According to r2SCAN + T-matrix and Boltzmann transport, substitutional Au in Si (charge -1, defect conc. 1E20 cm-3, w/o free-carrier scattering) (remark: this method missed its lab check on dopants that give free carriers; rough, as its electronic state depends on the k-points; sensitive to a small gap between the defect's levels) has a mean defect-induced phonon scattering rate at 1 THz of 3.2 ns⁻¹, a mean defect-induced phonon scattering rate at 1.5 THz of 77 ns⁻¹, a mean defect-induced phonon scattering rate at 2 THz of 700 ns⁻¹, a mean defect-induced phonon scattering rate at 3 THz of 210 ns⁻¹, a mean defect-induced phonon scattering rate at 4 THz of 160 ns⁻¹ and a mean defect-induced phonon scattering rate at 6 THz of 130 ns⁻¹.
At the LAK on r2SCAN geometries level, an In atom (neighbours O at 2.14, 2.16, 2.16, 2.17 and 2.27 Å; nearest metal Zn at 3.00 Å; 3.46 Å from the defect) at interstitial H (charge 0; as H on metal; nearest metals Zn at 1.8 Å, Zn at 1.8 Å, In at 2.1 Å, Zn at 2.9 Å and In at 3.5 Å) in a-InGaZnO (In:Ga:Zn = 5:1:6) (remark: a learned potential made the glass; the structure isn't a minimum in HSE06; this form is never the stable one in HSE06) shows a site-projected s spin magnetisation (PAW sphere) of -0.002 electrons, a p contribution to the atom's net spin in its projector augmented-wave (PAW) sphere of -0.002 electrons and a local d spin magnetization in the PAW sphere of 0.000 electrons.
According to DFT (r2SCAN), a Ga atom (bonded to 5 O; to 4 O without the defect; 3.48 Å from the defect) at an O vacancy (charge +2; the missing O was bonded to 1 In and 3 Zn; nearest metals Zn at 2.0 Å, In at 2.2 Å, Zn at 2.4 Å, Zn at 2.7 Å and Zn at 3.3 Å) in amorphous InGaZnO4 (remark: not checked against measurements; a learned potential made the glass; includes a lasting rearrangement of the glass; without the cell's charged background, about 0.2 eV higher per unit of positive charge; with the core hole its sign may differ) has a Ga 1s BE shift (initial state only) vs. mean Ga BE of the defect-free film of -0.12 eV and a Ga 1s BE shift (initial state only, same atom, defective minus pristine) of 0.12 eV.
At the rev-vdW-DF2//r2SCAN+rVV10 level, an inhibitor layer of pyridine (bound by pyridine → pyridine*) on amorphous SiO2 with 4.1 OH per nm² (1.45 nm² cell) (remark: r2SCAN+rVV10 missed its lab check on layers' densities and losses; one patch of a glass that a learned potential made; the slab has a lower form; this layer may not form) shows a reaction energy per molecule for raising the grafting density from 0 to 0.7 nm⁻² of -1.15 eV and a reaction energy per molecule for raising the grafting density from 0.7 to 1.4 nm⁻² of -0.87 eV.
According to r2SCAN ΔSCF on HSE06 geometries, a Si atom (bonded to 1 H at 1.52 Å, 1 O at 1.69 Å and 3 Si at 2.36 to 2.49 Å; bonded to the added H; 0.4 Å into the Si from the interface) at interstitial H (charge -1; 0.6 Å into the amorphous SiO2 from the interface) in a stack of SiO2 on Si(111) (remark: atoms' shifts narrowly missed their lab check; one small model of the interface; a lower structure may be missing; the frozen core made Si's shifts 12% too large in test molecules) has a Si 2p core-level shift (CLS) referenced to the same atom in the defect-free cell of -0.85 eV.
According to r2SCAN+rVV10, a slab model of the orthorhombic Pca21 HfO2 (001) surface (free-standing, 4 cation layers) (polar axis [001], positive face: F⁻ added, negative face: O → F, 1 each per 26 Å²) (remark: not checked against measurements) has a cation layer 1 effective coordination number (layers numbered from the +P face) of 5.4, a cation layer 2 effective coordination number (layers numbered from the +P face) of 6.9, a cation layer 3 effective coordination number (layers numbered from the +P face) of 6.6 and a cation layer 4 effective coordination number (layers numbered from the +P face) of 5.8.
According to DFT (PBEsol), Mg at the (10-11)[1-210] symmetric tilt grain boundary in hcp Ru (one solute atom per 0.66 nm²) (remark: the same calculation in r2SCAN missed its lab check) has a lowest segregation energy, referenced to a substitutional site in bulk Ru (negative values favour segregation) of -0.32 eV.
According to r2SCAN+rVV10, a top Ti atom (originally bonded to 5 O) carrying 1 OCH3 (the surface has 1 H on its O atoms) on clean anatase TiO2(101) (1.55 nm² supercell) has a QTAIM charge of the Ti atom of 2.36 e, a total Bader charge on the ligands of -0.44 e, an outward shift of the Ti atom of 0.42 Å, a bond length from the Ti atom to its nearest bonded surface atom of 1.97 Å and a number of surface bonds retained by the Ti atom of 5.
At the B2GP-PLYP-D3(BJ)//ωB97X-D3(BJ) level, cleavage of the PtBr–CO bond in gas-phase PtBr(CO) (remark: not checked against measurements) shows a bond dissociation energy at 0 K of 2.69 eV.
According to r2SCAN with a full core hole, an O atom (neighbours Zn at 1.91 Å (which has 4 O), Zn at 1.98 Å (4 O), In at 2.04 Å (4 O), In at 2.32 Å (6 O)) in a-InGaZnO (In:Ga:Zn = 1:1:2) (defect-free, melt-quenched sample 4, broadened by 1 eV, energy scale aligned to the experimental peak of ZnO) (remark: such values missed their lab check; a learned potential made the glass) has an O K-edge onset energy (σ = 0.25 Mb) of 531.82 eV, an absorption-weighted mean photon energy ⟨E⟩ at the O K edge from 528 to 548 eV of 538.48 eV, a X-ray absorption peak energy E_p (O K edge, 1st of 3 peaks) of 533.8 eV, an O K-edge absorption peak energy (2nd of 3 peaks) of 535.6 eV and a position of the 3rd of 3 oxygen K-edge X-ray absorption peaks of 541.7 eV.
According to HSE06 ΔSCF on r2SCAN+rVV10 geometries, a C atom (bonded to 3 H and C; one of 2 alike) of intact adsorbed ZnEt2 on pristine MgO (100) facet (coverage 0.71 × 10¹⁴ cm⁻²) (remark: not checked against measurements) has a core-level C 1s binding-energy shift (relative to C bonded to 3 H and C in gaseous ZnEt2) of -1.34 eV.
According to ωB97M-V//ωB97X-D3(BJ), the reaction Bi(OH)(g) → Bi(g) + OH(g) (remark: not checked against measurements) has a bond dissociation energy at 0 K of 2.76 eV.
At the DFT (r2SCAN) level, Ni at the Σ5 (310)[001] symmetric tilt grain boundary in bcc Mo (substituting for Mo, 3.19 solute atoms per nm²) (remark: the solute changed the boundary's structure) shows a closest Ni-Mo approach of 2.43 Å, a Bader partial charge on the Ni solute of -0.70 e and a segregation-induced normal expansion of the grain boundary, relative to the undecorated boundary of -0.18 Å.
According to HSE06 (partly with r2SCAN force constants) + T-matrix and Boltzmann transport, a vacancy on O's site in α-Al2O3 (R-3c) (charge +2, no free-carrier scattering, 1e20 defects/cm³, 300 K, relaxation-time approximation) (remark: the same calculation in r2SCAN missed its lab check on dopants that give free carriers; the defect's scattering is probably a little low; a lower structure may have been missed; this charge state may not be the stable one) has a cut-off frequency below which phonon modes account for 50% of the lattice heat conduction of 4.4 THz and a MFP at the 50% point of the phonon thermal conductivity accumulation function of 57 nm.
At the RPBE//r2SCAN+rVV10 level, the reaction C4H10N* → C4H8 + NH2* at a full inhibitor layer of butylamine (bound by BuNH2 → C4H10N* + ½ H2; 6.1 per nm²) on bare W(110) (1.48 nm² cell) (remark: r2SCAN+rVV10 missed its lab check on layers' densities and losses) shows an activation energy barrier of 2.14 eV, a highest barrier measured from an on-path minimum of 1.91 eV, an energy of reaction to the adsorbed products of 2.08 eV, a ΔE_r (gaseous product desorbed) of 0.03 eV and a by-product desorption energy of -2.06 eV.
At the r2SCAN+rVV10 level, a slab model of the orthorhombic Pca21 ZrO2 (001) surface (free-standing, 6 cation layers) (polar axis [001], adsorbates: F⁻ (positive face) and H⁺ (negative face), 1 each per 27 Å²) (remark: not checked against measurements) shows a surface stress σ_s parallel to the 5.06 Å side of the cell (+ tensile, − compressive) of 1.72 N/m, a diagonal component of the surface stress tensor perpendicular to the 5.06 Å lattice vector (tension taken as positive) of -0.70 N/m and a magnitude of the surface stress f_xy (x along the 5.06 Å cell edge) of 2.19 N/m.